At the transition-state theory on ωB97M-V//r²SCAN+rVV10 level, GeCl4 adsorbed on amorphous HfO2 with 6.7 OH per nm² (1.19 nm² cell) (remark: not checked against measurements; one patch of a glass that a learned potential made) shows an Arrhenius E<sub>a</sub> for molecular desorption at 250 °C of 1.19 eV, a common logarithm of k<sub>des</sub> in s⁻¹ for the molecularly adsorbed species leaving intact at 150 °C of 3.6, a common logarithm of k<sub>des</sub> in s⁻¹ for the molecularly adsorbed species leaving intact at 250 °C of 6.3, a common logarithm of k<sub>des</sub> in s⁻¹ for the molecularly adsorbed species leaving intact at 350 °C of 8.2 and a common logarithm of k<sub>des</sub> in s⁻¹ for the molecularly adsorbed species leaving intact at 450 °C of 9.5.